wurtzite AlP (P63mc), (11-20) surface, 7.7 Å film by r2SCAN+D3(BJ) → electron affinity (EA) 3.95 eV
AlBN2 (P3m1), (11-20) surface, 10.0 Å film by DFT (r2SCAN) → electron affinity (EA) 2.17 eV
Ba2SnO4, (001) film, about 13 Å thick by DFT (LDA) → electron affinity (EA) 1.40 eV
GaAlInSe2S, freestanding sheet by HSE06@PBE (remark: doubtful) → electron affinity (EA) 3.52 eV
vacancy-ordered double perovskite Rb2TeCl6 (Fm-3m), (111) surface, 6.1 Å film by DFT (r2SCAN) → electron affinity (EA) 3.32 eV
SnGeS2 (Cm), (0 1 0) surface, 3.9 Å film by revPBE → electron affinity (EA) 3.49 eV
Al2PAs (P3m1), (11-20) surface, 11.8 Å film by DFT-PBEsol → electron affinity (EA) 3.98 eV
rock-salt MgO, (0 0 1) surface, 8.3 Å film by HSE06@PBE → electron affinity (EA) 1.28 eV; vs observed: MgO (rocksalt, Fm-3m): electron affinity = 0.85 eV (300 K)
HfSiO4 (Cmmm), (0 1 0) surface, 13.0 Å film by HSE06@PBE → electron affinity (EA) 5.02 eV
ZrO2, slab cut parallel to the (100) plane, about 7 Å thick, with S for the outermost O by DFT-PBE → electron affinity (EA) 5.21 eV
SnGe4Si (P3m1), (11-20) surface, 8.2 Å film, hydrogen-capped by PW91 → electron affinity (EA) 3.58 eV
GeSb2Te4 (R3m), sheet, 1 layer by optB88-vdW (remark: doubtful) → electron affinity (EA) 4.91 eV